Calculated properties

According to r2SCAN, the cesium strontium fluoride CsSrF3 (space group R-3c, No. 167) has a ρ_calc of 4.297 g cm⁻³, a mean nearest-neighbour distance of 2.530 angstrom, an a-axis lattice constant of 6.746 angstrom, a lattice parameter c of 16.33 angstrom and a mean Sr-site bond distance (CN = 6) of 2.394 angstrom.
At the r2SCAN level, Hf2ZrAl6 intermetallic (space group P6/mmm, No. 191) shows a ρ_calc of 6.396 g cm⁻³, a mean nearest-neighbour distance of 2.688 angstrom, an a-axis lattice constant of 7.653 angstrom, a lattice parameter c of 3.123 angstrom and a mean Hf-site bond distance (CN = 14) of 3.007 angstrom.
According to r2SCAN, the molybdenum boride Mo3B4 (space group Immm, No. 71) has a ρ_calc of 8.178 g cm⁻³, a mean nearest-neighbour distance of 2.025 angstrom, an a-axis lattice constant of 3.072 angstrom, a unit cell dimension b of 3.150 angstrom, a lattice parameter c of 13.89 angstrom and a mean first-shell distance at the Mo site of 2.360 angstrom.
At the HSE06 level, YBiO2Se (space group Cmcm) shows a ρ_calc of 7.604 g cm⁻³, a mean nearest-neighbour distance of 2.458 angstrom, an a-axis lattice constant of 5.442 angstrom, a unit cell dimension b of 12.07 angstrom, a lattice parameter c of 5.435 angstrom and a mean Bi–neighbor distance (4 nearest neighbors) of 2.266 angstrom.